Q: What does mBEEF give for rhombohedral TaCr₃S₈ (tantalum chromium sulfide) (R-3m) (uud state)?
A: The net magnetic moment is 0.17 μB/atom.

Task: estimate the DFT-r2SCAN result for hexagonal KNbSe₂ (potassium niobium selenide) (P6₃/mmc).
Answer: bulk modulus 63 GPa